Relaxed structures from a DFT study of these cases:
- interstitial C in Ru2Si (Pnma)
- off-center C on Si's site in Ru2Si (Pnma)
- interstitial C next to a vacancy of Ru in Ru2Si (Pnma)

They can include metastable forms and reference structures, such as a clean host or a free molecule. Learned potentials proposed many of the starting structures, and made any amorphous part.

A periodic cell (CRu128Si64), relaxed in r2SCAN:
193
Lattice="0 0 -14.7835 -10.5343 -8.0128 -7.3918 -10.5343 8.0128 7.3918" pbc="T T T"
Si -11.591 -6.993 -19.204
Ru -12.288 -4.989 -18.012
Ru -7.024 -5.006 -17.995
Si -9.476 -5.006 -17.759
Ru -10.608 -6.992 -16.925
Ru -15.872 -3.008 -16.907
Ru -10.61 -3.006 -16.911
Ru -5.342 -3.008 -16.912
Ru -13.244 -3.001 -16.353
Ru -7.976 -3.007 -16.351
Si -12.102 -4.986 -15.515
Si -6.841 -5.008 -15.507
Si -17.367 -1.002 -15.49
Si -12.111 -1.002 -15.503
Si -6.849 -1.002 -15.503
Si -1.574 -1.002 -15.499
Ru -9.659 -5.016 -15.267
Ru -14.921 -1.002 -15.266
Ru -9.655 -1.002 -15.27
Ru -4.396 -1.002 -15.282
Ru -11.381 -7.006 -14.277
Ru -16.677 -3.006 -14.288
Ru -11.41 -3.001 -14.296
Ru -6.145 -3.006 -14.3
Si -14.222 -3.007 -14.06
Si -8.958 -3.008 -14.065
Ru -13.087 -5.016 -13.22
Ru -7.819 -4.999 -13.205
Ru -18.361 -1.002 -13.209
Ru -13.095 -1.002 -13.215
Ru -7.831 -1.002 -13.217
Ru -2.574 -1.002 -13.24
Ru -10.451 -5.002 -12.653
Ru -15.729 -1.002 -12.651
Ru -10.459 -1.002 -12.656
Ru -5.202 -1.002 -12.669
Si -16.864 -3.006 -11.808
Si -11.588 -3.005 -11.811
Si -6.323 -3.009 -11.81
Si -16.864 1.003 -11.808
Si -11.588 1.001 -11.811
Si -6.323 1.006 -11.81
Si -11.58 -6.973 -11.748
Ru -14.041 -3.01 -11.58
Ru -8.779 -3.001 -11.571
Ru -19.319 0.999 -11.58
Ru -14.041 1.007 -11.58
Ru -8.779 0.998 -11.571
Ru -3.523 1.004 -11.578
Ru -1.754 -1.002 -10.681
Ru -12.293 -4.994 -10.59
Ru -7.024 -5.016 -10.6
Ru -17.567 -1.002 -10.6
Ru -12.287 -1.002 -10.606
Ru -7.019 -1.002 -10.606
Ru -12.293 2.991 -10.59
Ru -7.024 3.013 -10.6
Si -9.475 -5.013 -10.365
Si -14.737 -1.002 -10.373
Si -9.478 -1.002 -10.365
Si -4.239 -1.002 -10.383
Si -14.745 3.006 -10.368
Si -9.475 3.01 -10.365
Si -4.216 3.008 -10.368
Ru -10.603 -7.017 -9.495
Ru -15.873 -3.003 -9.528
Ru -10.608 -3.004 -9.522
Ru -5.352 -3.009 -9.521
Ru -15.873 0.999 -9.528
Ru -10.608 1.001 -9.522
Ru -5.352 1.005 -9.521
Ru -10.603 5.014 -9.495
Ru -13.242 -2.996 -8.959
Ru -7.983 -3.008 -8.967
Ru -18.505 1.006 -8.974
Ru -13.242 0.993 -8.959
Ru -7.983 1.005 -8.967
Ru -2.734 1.079 -8.978
Ru -13.243 5.002 -8.954
Ru -7.968 5.019 -8.95
Si -1.955 -1.002 -8.353
Si -12.107 -5.005 -8.114
Si -6.848 -5.005 -8.109
Si -17.373 -1.002 -8.108
Si -12.106 -1.002 -8.116
Si -6.868 -1.002 -8.115
Si -12.107 3.002 -8.114
Si -6.848 3.002 -8.109
Ru -9.654 -5.009 -7.879
Ru -14.923 -1.002 -7.886
Ru -9.653 -1.002 -7.878
Ru -4.384 -1.002 -7.869
Ru -14.923 2.998 -7.882
Ru -9.654 3.006 -7.879
Ru -4.4 3.012 -7.873
Ru -9.664 7.011 -7.838
Ru -11.418 -7.008 -6.899
Ru -16.678 -3.007 -6.911
Ru -11.411 -3.004 -6.911
Ru -6.161 -2.998 -6.907
Ru -16.678 1.004 -6.911
Ru -11.411 1.001 -6.911
Ru -6.161 0.995 -6.907
Ru -11.418 5.005 -6.899
Si -14.222 -3 -6.671
Si -8.957 -3.005 -6.671
Si -19.408 1.021 -6.68
Si -14.222 0.997 -6.671
Si -8.957 1.002 -6.671
Si -3.732 1.007 -6.657
Si -14.229 5.001 -6.676
Si -8.956 5 -6.667
Ru -13.094 -5.003 -5.828
Ru -7.826 -5.005 -5.821
Ru -18.341 -1.002 -5.807
Ru -13.088 -1.002 -5.826
Ru -7.836 -1.002 -5.819
Ru -2.569 -1.002 -5.764
Ru -13.094 3 -5.828
Ru -7.826 3.002 -5.821
Ru -10.459 -5 -5.268
Ru -15.712 -1.002 -5.28
Ru -10.457 -1.002 -5.268
Ru -5.204 -1.002 -5.255
Ru -15.726 3.002 -5.265
Ru -10.459 2.997 -5.268
Ru -5.193 2.998 -5.262
Ru -10.462 7.011 -5.267
Si -16.859 -3.005 -4.426
Si -11.589 -2.992 -4.427
Si -6.333 -3.003 -4.417
Si -16.859 1.002 -4.426
Si -11.589 0.989 -4.427
Si -6.333 0.999 -4.417
Si -11.591 4.99 -4.42
Ru -14.047 -3.002 -4.18
Ru -8.783 -3.004 -4.179
Ru -19.318 0.984 -4.168
Ru -14.047 0.999 -4.18
Ru -8.783 1 -4.179
Ru -3.502 0.996 -4.18
Ru -14.057 5.006 -4.186
Ru -8.785 5.01 -4.189
Ru -17.496 -1.002 -3.207
Ru -12.288 -1.002 -3.209
Ru -7.029 -1.002 -3.203
Ru -1.769 -1.002 -3.174
Ru -12.288 2.985 -3.228
Ru -7.024 3.003 -3.212
Si -14.748 -1.002 -2.975
Si -9.481 -1.002 -2.973
Si -4.219 -1.002 -2.978
Si -14.751 3.001 -2.976
Si -9.476 3.002 -2.976
Si -4.211 3.004 -2.977
Si -9.495 7.011 -2.982
Ru -15.872 1.005 -2.123
Ru -10.61 1.003 -2.128
Ru -5.342 1.005 -2.128
Ru -10.608 4.989 -2.142
Ru -18.502 0.991 -1.558
Ru -13.244 0.998 -1.569
Ru -7.976 1.004 -1.567
Ru -2.709 1.007 -1.562
Ru -13.269 4.931 -1.586
Ru -7.97 5.004 -1.582
Si -12.102 2.983 -0.731
Si -6.841 3.005 -0.723
Ru -14.934 2.998 -0.481
Ru -9.659 3.012 -0.484
Ru -4.389 3.011 -0.49
Ru -9.596 7.011 -0.517
Ru -16.677 1.003 0.496
Ru -11.41 0.997 0.487
Ru -6.145 1.003 0.483
Ru -11.381 5.002 0.506
C -11.337 7.011 0.51
Si -19.491 1.01 0.725
Si -14.222 1.004 0.724
Si -8.958 1.005 0.719
Si -3.695 1.009 0.716
Si -14.266 5.002 0.734
Si -8.874 4.988 0.712
Ru -13.087 3.013 1.563
Ru -7.819 2.996 1.578
Ru -15.727 3.012 2.129
Ru -10.451 2.999 2.131
Ru -5.191 3.007 2.126
Ru -10.446 7.011 2.227
Si -11.58 4.97 3.036
Ru -14.036 5.013 3.212
Ru -8.784 5.026 3.224
Si -9.349 7.011 4.561

A periodic cell (CRu128Si63), relaxed in r2SCAN:
192
Lattice="0 0 -14.7835 -10.5343 -8.0128 -7.3918 -10.5343 8.0128 7.3918" pbc="T T T"
Si -11.594 -7.012 -19.203
Ru -12.29 -5.01 -17.996
Ru -7.027 -5.014 -17.994
Si -9.479 -5.006 -17.762
Ru -10.607 -7.008 -16.914
Ru -15.872 -3.005 -16.911
Ru -10.609 -3.005 -16.913
Ru -5.338 -3.005 -16.928
Ru -13.241 -3.005 -16.354
Ru -7.976 -3.005 -16.366
Si -12.108 -5.004 -15.51
Si -6.836 -5.008 -15.513
Si -17.378 -1.002 -15.499
Si -12.108 -1.005 -15.51
Si -6.836 -1.001 -15.513
Si -1.59 -0.979 -15.479
Ru -9.651 -5.007 -15.271
Ru -14.923 -1.006 -15.27
Ru -9.651 -1.002 -15.271
Ru -4.377 -1.018 -15.271
Ru -11.411 -7.013 -14.306
Ru -16.671 -3.005 -14.291
Ru -11.404 -3.005 -14.3
Ru -6.172 -3.005 -14.304
Si -14.219 -3.005 -14.062
Si -8.943 -3.005 -14.068
Ru -13.089 -5.004 -13.217
Ru -7.827 -5.016 -13.217
Ru -18.361 -1.006 -13.21
Ru -13.089 -1.006 -13.217
Ru -7.827 -0.994 -13.217
Ru -2.559 -1.008 -13.203
Ru -10.455 -5.007 -12.659
Ru -15.726 -1 -12.651
Ru -10.455 -1.002 -12.659
Ru -5.194 -1.009 -12.654
Si -11.58 -7 -11.823
Si -16.869 -3.005 -11.808
Si -11.591 -3.005 -11.811
Si -6.331 -3.005 -11.808
Si -16.862 1.001 -11.81
Si -11.58 0.99 -11.823
Si -6.325 1 -11.81
Ru -14.047 -3.005 -11.573
Ru -8.781 -3.005 -11.576
Ru -19.315 1 -11.573
Ru -14.027 1.009 -11.577
Ru -8.777 1 -11.569
Ru -3.513 1 -11.574
Ru -12.285 -5.006 -10.603
Ru -7.023 -5.008 -10.599
Ru -17.561 -1.004 -10.597
Ru -12.285 -1.003 -10.603
Ru -7.023 -1.002 -10.599
Ru -1.753 -1.001 -10.601
Ru -12.283 3.027 -10.629
Ru -7.021 3.004 -10.598
Si -9.477 -5.006 -10.363
Si -14.739 -0.998 -10.368
Si -9.477 -1.003 -10.363
Si -4.213 -0.998 -10.364
Si -14.78 2.993 -10.379
Si -9.482 3.014 -10.394
Si -4.209 3.003 -10.366
Ru -10.611 -7.017 -9.526
Ru -15.878 -3.005 -9.518
Ru -10.607 -3.005 -9.519
Ru -5.34 -3.005 -9.516
Ru -15.876 0.996 -9.519
Ru -10.611 1.007 -9.526
Ru -5.341 1.001 -9.518
Ru -10.609 5.008 -9.526
Ru -13.243 -3.005 -8.962
Ru -7.973 -3.005 -8.957
Ru -18.512 0.996 -8.954
Ru -13.243 1.005 -8.966
Ru -7.975 1.005 -8.96
Ru -2.705 1 -8.96
Ru -7.966 5.008 -8.953
Ru -13.237 5.008 -8.944
Si -12.114 -5.01 -8.115
Si -6.84 -5.01 -8.114
Si -17.373 -1.001 -8.107
Si -12.114 -0.999 -8.115
Si -6.84 -0.999 -8.114
Si -1.56 -1.014 -8.125
Si -12.124 2.982 -8.088
Si -6.843 3.005 -8.108
Ru -9.659 -5.014 -7.88
Ru -14.92 -1.001 -7.877
Ru -9.659 -0.995 -7.88
Ru -4.384 -1.001 -7.876
Ru -14.911 3.021 -7.879
Ru -9.659 3.014 -7.888
Ru -4.389 3.009 -7.879
Ru -9.659 7.002 -7.888
Ru -11.41 -7.006 -6.9
Ru -16.673 -3.005 -6.898
Ru -11.416 -3.005 -6.907
Ru -6.134 -3.005 -6.907
Ru -16.671 1.008 -6.908
Ru -11.41 0.997 -6.9
Ru -6.147 1.002 -6.903
Ru -11.404 5.008 -6.906
Si -14.221 -3.005 -6.671
Si -8.964 -3.005 -6.677
Si -19.505 0.997 -6.663
Si -14.222 1.011 -6.673
Si -8.958 1.01 -6.672
Si -3.7 1.016 -6.673
Si -8.957 5.008 -6.66
Si -14.28 5.008 -6.599
Ru -13.096 -5.011 -5.825
Ru -7.827 -5.009 -5.829
Ru -18.364 -0.995 -5.825
Ru -13.096 -0.998 -5.825
Ru -7.827 -1.001 -5.829
Ru -2.545 -0.971 -5.845
Ru -13.094 3.012 -5.812
Ru -7.827 3.009 -5.818
Ru -10.461 -5.004 -5.265
Ru -15.729 -0.996 -5.265
Ru -10.461 -1.005 -5.265
Ru -5.189 -1.008 -5.267
Ru -15.728 3.012 -5.262
Ru -10.458 3.005 -5.265
Ru -5.192 3.003 -5.26
Ru -10.458 7.011 -5.265
Si -16.839 -3.005 -4.413
Si -11.595 -3.005 -4.417
Si -6.345 -3.005 -4.42
Si -16.859 1.004 -4.418
Si -11.594 1.002 -4.419
Si -6.327 1.002 -4.418
Si -11.573 5.008 -4.403
Ru -14.049 -3.005 -4.183
Ru -8.783 -3.005 -4.191
Ru -19.311 1.004 -4.177
Ru -14.047 1.004 -4.182
Ru -8.78 1.003 -4.182
Ru -3.493 0.994 -4.185
Ru -14.035 5.008 -4.156
Ru -8.792 5.008 -4.159
Ru -17.556 -1.001 -3.207
Ru -12.29 -1 -3.212
Ru -7.027 -0.996 -3.21
Ru -1.748 -1.024 -3.238
Ru -12.287 3.005 -3.209
Ru -7.027 3.007 -3.205
Si -14.743 -1 -2.974
Si -9.479 -1.004 -2.978
Si -4.246 -0.99 -2.987
Si -14.747 3.001 -2.972
Si -9.483 3.008 -2.968
Si -4.205 3.001 -2.976
Si -9.483 7.008 -2.968
Ru -15.876 1.002 -2.126
Ru -10.607 0.998 -2.13
Ru -5.342 1.007 -2.127
Ru -10.622 5.008 -2.084
Ru -18.509 0.998 -1.568
Ru -13.239 1.003 -1.568
Ru -7.977 1.007 -1.563
Ru -2.709 0.999 -1.574
Ru -13.244 5.008 -1.553
Ru -7.985 5.008 -1.535
Si -12.094 3.017 -0.733
Si -6.839 3.004 -0.715
Ru -14.919 3.004 -0.484
Ru -9.657 3.008 -0.486
Ru -4.386 3.004 -0.485
Ru -9.657 7.008 -0.486
Ru -16.681 1.001 0.489
Ru -11.411 1.003 0.477
Ru -6.136 0.995 0.484
Ru -11.459 5.008 0.578
Si -19.492 0.993 0.719
Si -14.234 0.987 0.718
Si -8.97 1.006 0.729
Si -3.687 0.992 0.718
Si -14.199 5.008 0.728
Si -9.036 5.008 0.784
Ru -13.079 2.975 1.547
Ru -7.829 2.998 1.567
Ru -15.723 3.011 2.124
Ru -10.477 2.993 2.119
Ru -5.195 3 2.127
Ru -10.477 7.023 2.119
Ru -14.012 5.008 3.184
Ru -8.737 5.008 3.204
C -12.199 5.008 4.028
Si -9.482 7.002 4.389

A periodic cell (CRu127Si64), relaxed in r2SCAN:
192
Lattice="0 0 -14.7835 -10.5343 -8.0128 -7.3918 -10.5343 8.0128 7.3918" pbc="T T T"
Si -11.599 -7.007 -19.212
Ru -12.287 -5.004 -18.003
Ru -7.043 -5.01 -18.005
Si -9.489 -5.009 -17.756
Ru -10.606 -7.02 -16.925
Ru -5.387 -3.081 -16.922
Ru -15.876 -2.999 -16.911
Ru -10.63 -3.018 -16.892
Ru -13.248 -3.001 -16.351
Ru -7.998 -3.025 -16.338
Si -12.112 -5.004 -15.507
Si -6.853 -5.016 -15.503
Si -17.371 -1.002 -15.497
Si -12.119 -1.002 -15.504
Si -6.885 -1.002 -15.477
Si -1.611 -1.002 -15.527
Ru -9.663 -5.022 -15.263
Ru -14.924 -1.002 -15.263
Ru -9.658 -1.002 -15.257
Ru -4.395 -1.002 -15.243
Ru -11.431 -7.028 -14.32
Ru -16.672 -3.018 -14.29
Ru -11.422 -3 -14.289
Ru -6.153 -3.007 -14.302
Si -14.221 -3.004 -14.055
Si -8.968 -3.008 -14.05
Ru -13.095 -5.016 -13.215
Ru -7.826 -5.008 -13.212
Ru -18.366 -1.002 -13.225
Ru -13.096 -1.002 -13.21
Ru -7.833 -1.002 -13.194
Ru -2.564 -1.002 -13.231
Ru -10.456 -5.002 -12.662
Ru -15.733 -1.002 -12.655
Ru -10.465 -1.002 -12.64
Ru -5.194 -1.002 -12.647
Si -11.516 -6.99 -11.812
Si -16.861 -3.007 -11.81
Si -11.597 -3.009 -11.8
Si -6.329 -3.008 -11.814
Si -16.861 1.004 -11.81
Si -11.597 1.006 -11.8
Si -6.329 1.004 -11.814
Ru -14.051 -3 -11.573
Ru -8.776 -3.006 -11.566
Ru -19.316 0.999 -11.582
Ru -14.051 0.997 -11.573
Ru -8.776 1.002 -11.566
Ru -3.523 0.999 -11.585
Ru -12.299 -5.019 -10.606
Ru -7.025 -5.013 -10.594
Ru -17.559 -1.002 -10.604
Ru -12.297 -1.002 -10.597
Ru -7.005 -1.002 -10.584
Ru -1.765 -1.002 -10.646
Ru -12.299 3.016 -10.606
Ru -7.025 3.009 -10.594
Si -9.473 -5.011 -10.364
Si -14.751 -1.002 -10.366
Si -9.459 -1.002 -10.352
Si -14.744 2.982 -10.357
Si -9.473 3.007 -10.364
Si -4.204 3.013 -10.369
Si -4.207 -1.002 -10.331
Ru -10.614 -7.013 -9.517
Ru -15.883 -3.003 -9.517
Ru -10.608 -3.005 -9.521
Ru -5.344 -3.031 -9.53
Ru -15.883 1 -9.517
Ru -10.608 1.002 -9.521
Ru -5.344 1.028 -9.53
Ru -10.614 5.01 -9.517
Ru -13.242 -3.004 -8.956
Ru -18.51 1.008 -8.964
Ru -13.242 1.001 -8.956
Ru -2.703 1.017 -8.995
Ru -13.251 4.985 -8.963
Ru -7.962 -2.989 -8.949
Ru -7.962 0.986 -8.949
Ru -7.968 5.002 -8.947
Si -1.486 -1.002 -8.254
Si -12.106 -5.005 -8.117
Si -6.832 -4.978 -8.095
Si -17.384 -1.002 -8.114
Si -12.09 -1.002 -8.114
Si -6.81 -1.002 -8.066
Si -12.106 3.002 -8.117
Si -6.832 2.975 -8.095
Ru -9.653 -5.003 -7.881
Ru -14.924 -1.002 -7.881
Ru -9.64 -1.002 -7.871
Ru -4.364 -1.002 -7.924
Ru -14.928 2.993 -7.867
Ru -9.653 2.999 -7.881
Ru -4.384 3.019 -7.883
Ru -9.672 7.011 -7.886
Ru -11.424 -7.017 -6.915
Ru -16.681 -3.002 -6.907
Ru -11.405 -3.008 -6.907
Ru -6.122 -3.014 -6.88
Ru -16.681 0.999 -6.907
Ru -11.405 1.005 -6.907
Ru -6.122 1.011 -6.88
Ru -11.424 5.014 -6.915
Si -14.224 -2.991 -6.664
Si -8.944 -2.999 -6.664
Si -19.5 0.996 -6.659
Si -14.224 0.988 -6.664
Si -8.944 0.996 -6.664
Si -3.677 1.013 -6.738
Si -14.227 5.003 -6.682
Si -8.971 5.007 -6.675
Ru -2.527 -1.002 -5.883
Ru -13.098 -5.005 -5.829
Ru -7.833 -5.009 -5.816
Ru -18.346 -1.002 -5.811
Ru -13.077 -1.002 -5.825
Ru -7.763 -1.002 -5.779
Ru -13.098 3.002 -5.829
Ru -7.833 3.006 -5.816
Ru -10.465 -5.017 -5.27
Ru -15.717 -1.002 -5.263
Ru -10.429 -1.002 -5.281
Ru -15.73 3 -5.261
Ru -10.465 3.014 -5.27
Ru -5.198 2.99 -5.251
Ru -10.463 7.011 -5.28
Si -16.854 -3 -4.415
Si -11.581 -3 -4.425
Si -6.401 -2.963 -4.448
Si -16.854 0.997 -4.415
Si -11.581 0.997 -4.425
Si -6.401 0.96 -4.448
Si -11.599 5.004 -4.429
Ru -14.039 -3.002 -4.18
Ru -8.823 -3.004 -4.172
C -3.471 -1.002 -4.205
Ru -19.309 1.003 -4.179
Ru -14.039 0.999 -4.18
Ru -8.823 1 -4.172
Ru -3.497 0.989 -4.214
Ru -14.057 5.011 -4.194
Ru -8.782 5.011 -4.19
Ru -17.552 -1.002 -3.2
Ru -12.269 -1.002 -3.219
Ru -7.089 -1.002 -3.184
Ru -1.719 -1.002 -3.229
Ru -12.287 3.001 -3.22
Ru -7.043 3.006 -3.221
Si -14.733 -1.002 -2.97
Si -9.546 -1.002 -2.961
Si -14.738 2.997 -2.978
Si -9.489 3.006 -2.973
Si -4.21 3.028 -2.965
Si -9.474 7.011 -2.992
Si -4.705 -1.002 -2.844
Ru -15.876 0.996 -2.127
Ru -10.63 1.015 -2.108
Ru -5.387 1.078 -2.138
Ru -10.606 5.016 -2.141
Ru -18.503 1.008 -1.555
Ru -13.248 0.998 -1.567
Ru -7.998 1.022 -1.555
Ru -2.717 1.024 -1.571
Ru -13.237 4.992 -1.603
Ru -7.976 5.002 -1.572
Si -12.112 3.001 -0.723
Si -6.853 3.013 -0.719
Ru -14.918 2.991 -0.491
Ru -9.663 3.018 -0.48
Ru -4.394 3.017 -0.475
Ru -9.609 7.011 -0.497
Ru -16.672 1.015 0.494
Ru -11.422 0.997 0.495
Ru -6.153 1.004 0.482
Ru -11.431 5.025 0.463
Si -19.505 1.003 0.717
Si -14.221 1.001 0.729
Si -8.968 1.005 0.733
Si -3.693 1.006 0.71
Si -14.212 4.997 0.654
Si -8.966 5.014 0.733
Ru -13.095 3.013 1.568
Ru -7.826 3.005 1.572
Ru -15.732 3.02 2.141
Ru -10.456 2.998 2.122
Ru -5.196 3.01 2.131
Ru -10.446 7.011 2.1
Si -11.516 4.987 2.971
Ru -14.031 5.021 3.178
Ru -8.775 5.006 3.213
Si -9.455 7.011 4.407

A periodic cell (CRu127Si64), relaxed in r2SCAN:
192
Lattice="0 0 -14.7835 -10.5343 -8.0128 -7.3918 -10.5343 8.0128 7.3918" pbc="T T T"
Si -11.594 -7.018 -19.193
Ru -12.296 -5.009 -17.992
Ru -7 -4.992 -18.004
Si -9.475 -5.012 -17.74
Ru -10.613 -7.011 -16.906
Ru -15.876 -3.02 -16.912
Ru -10.63 -3.005 -16.895
Ru -5.394 -2.872 -16.925
Ru -13.248 -3.01 -16.352
Ru -8.011 -3.011 -16.355
Si -12.12 -5.015 -15.5
Si -6.882 -5.011 -15.495
Si -17.372 -0.999 -15.496
Si -12.106 -0.999 -15.514
Si -6.854 -0.988 -15.517
Si -1.591 -0.99 -15.482
Ru -9.67 -5.021 -15.254
Ru -14.924 -1.019 -15.288
Ru -9.655 -0.991 -15.272
Ru -4.391 -0.977 -15.245
Ru -11.432 -7.035 -14.287
Ru -16.667 -3.008 -14.291
Ru -11.42 -3.011 -14.297
Ru -6.157 -2.995 -14.328
Si -14.217 -3.011 -14.061
Si -8.966 -3.004 -14.063
Ru -13.089 -5.012 -13.205
Ru -7.835 -5.005 -13.204
Ru -18.361 -0.999 -13.222
Ru -13.079 -1.007 -13.227
Ru -7.823 -1.006 -13.218
Ru -2.556 -0.996 -13.201
Ru -15.716 -0.991 -12.661
Ru -10.452 -1.011 -12.667
Ru -5.19 -1.001 -12.652
Ru -10.46 -5.004 -12.647
Si -11.568 -6.999 -11.808
Si -16.843 -3.004 -11.813
Si -11.594 -3 -11.802
Si -6.332 -2.994 -11.82
Si -16.884 1.003 -11.807
Si -11.52 0.987 -11.815
Si -6.31 1.003 -11.802
C -13.974 3.043 -11.669
Ru -14.046 -3.004 -11.575
Ru -8.78 -3.003 -11.57
Ru -19.317 1.01 -11.576
Ru -14.001 1.009 -11.631
Ru -8.768 0.996 -11.57
Ru -3.513 0.998 -11.562
Ru -12.293 -5.008 -10.596
Ru -7.019 -5.005 -10.589
Ru -17.547 -1 -10.604
Ru -12.296 -0.985 -10.604
Ru -7.024 -0.996 -10.599
Ru -1.746 -1.009 -10.589
Ru -12.296 3.034 -10.621
Ru -7.01 3 -10.584
Si -9.471 -5.004 -10.358
Si -14.75 -0.994 -10.364
Si -9.478 -0.995 -10.366
Si -4.199 -1 -10.352
Si -9.452 3.005 -10.374
Si -4.213 3.001 -10.364
Si -15.001 3.123 -10.145
Ru -10.599 -7.005 -9.51
Ru -15.871 -3.008 -9.523
Ru -10.611 -3.003 -9.522
Ru -5.345 -2.992 -9.528
Ru -15.879 1.003 -9.519
Ru -10.609 1.024 -9.52
Ru -5.337 1 -9.504
Ru -10.614 4.993 -9.522
Ru -13.243 -3.002 -8.964
Ru -7.978 -2.999 -8.959
Ru -18.517 0.999 -8.962
Ru -13.245 1.005 -8.967
Ru -2.701 0.992 -8.95
Ru -13.27 5.044 -8.968
Ru -7.963 0.997 -8.942
Ru -7.971 5.002 -8.942
Si -12.114 -5.005 -8.111
Si -6.877 -4.996 -8.099
Si -17.377 -0.997 -8.114
Si -12.121 -0.998 -8.113
Si -6.827 -1.016 -8.113
Si -1.602 -1.03 -8.089
Si -12.116 3.016 -8.145
Si -6.824 2.982 -8.088
Ru -9.662 -5.008 -7.878
Ru -14.921 -1.003 -7.88
Ru -9.672 -0.992 -7.89
Ru -4.374 -0.991 -7.861
Ru -9.659 2.999 -7.879
Ru -4.378 2.99 -7.868
Ru -9.669 7.01 -7.886
Ru -14.941 3.023 -7.81
Ru -11.412 -7.006 -6.902
Ru -16.674 -3.004 -6.909
Ru -11.421 -3.003 -6.904
Ru -6.109 -3.007 -6.899
Ru -16.685 1.005 -6.907
Ru -11.426 1.015 -6.914
Ru -6.12 0.956 -6.859
Ru -11.426 5.01 -6.93
Si -14.223 -3.013 -6.678
Si -8.977 -2.998 -6.682
Si -19.495 0.991 -6.667
Si -14.22 0.998 -6.684
Si -8.97 0.996 -6.671
Si -14.213 5.032 -6.676
Si -8.975 5.008 -6.665
Si -3.661 0.979 -6.647
Ru -13.095 -5.006 -5.821
Ru -7.839 -4.993 -5.826
Ru -2.544 -1.077 -5.759
Ru -18.353 -1.002 -5.827
Ru -13.1 -1.001 -5.827
Ru -7.835 -1.023 -5.825
Ru -13.093 3.012 -5.84
Ru -7.825 3.002 -5.827
Ru -10.473 -5.014 -5.257
Ru -15.728 -1.002 -5.267
Ru -10.47 -0.995 -5.276
Ru -10.46 3.014 -5.278
Ru -5.187 2.992 -5.259
Ru -10.454 7.012 -5.265
Ru -5.177 -1.067 -5.197
Ru -15.738 3.019 -5.247
Si -6.451 -3.004 -4.462
Si -16.852 -3.011 -4.42
Si -11.596 -3.002 -4.413
Si -16.855 1 -4.417
Si -11.598 0.999 -4.432
Si -6.317 0.989 -4.398
Si -11.592 5.018 -4.435
Ru -14.05 -3.005 -4.184
Ru -8.844 -3.01 -4.183
Ru -19.308 1.005 -4.173
Ru -14.06 1.005 -4.196
Ru -8.778 1.003 -4.2
Ru -3.492 0.973 -4.177
Ru -14.051 5.015 -4.188
Ru -8.759 5.011 -4.188
Ru -12.302 3.006 -3.262
Ru -17.549 -1.009 -3.207
Ru -12.294 -0.996 -3.213
Ru -7.092 -0.989 -3.211
Ru -1.676 -0.991 -3.187
Ru -7.011 3.003 -3.206
Si -4.063 -1.072 -2.978
Si -14.748 -1.005 -2.982
Si -9.518 -1 -2.986
Si -14.742 3.009 -2.983
Si -9.461 3.006 -2.998
Si -4.212 2.989 -2.98
Si -9.468 7.017 -2.98
Ru -15.874 0.997 -2.133
Ru -10.602 1.019 -2.144
Ru -5.326 0.961 -2.135
Ru -10.598 4.994 -2.145
Ru -18.5 0.999 -1.565
Ru -13.229 1.018 -1.594
Ru -7.97 1.005 -1.578
Ru -2.704 0.999 -1.562
Ru -13.241 4.989 -1.589
Ru -7.966 5.022 -1.571
Si -11.944 3.009 -0.888
Si -6.85 3.009 -0.714
Ru -14.969 3.002 -0.535
Ru -9.572 3.008 -0.493
Ru -4.395 2.996 -0.497
Ru -9.666 7.005 -0.499
Ru -16.67 1.022 0.498
Ru -11.394 1.015 0.462
Ru -6.155 1.006 0.484
Ru -11.417 4.979 0.478
Si -14.218 0.957 0.644
Si -19.497 1 0.718
Si -8.944 1.006 0.731
Si -3.693 1.016 0.737
Si -14.207 5.038 0.693
Si -8.967 5.016 0.735
Ru -13.1 2.985 1.416
Ru -7.813 3.014 1.593
Ru -15.71 3.005 2.083
Ru -10.45 3.005 2.118
Ru -5.188 2.999 2.127
Ru -10.431 7.023 2.119
Si -11.568 5.043 2.957
Ru -8.773 5.01 3.219
Si -9.463 7.007 4.421
